First-principles data

Calculations on Os on Ta's site in Ta2AlC [P63/mmc] with r2SCAN yield a local magnetic moment on Os of 0 μB, a relaxation volume ΔV_rel of -3.6 Å^3, a closest Os-C contact of 2.18 Å and a closest Os-Al contact of 2.72 Å.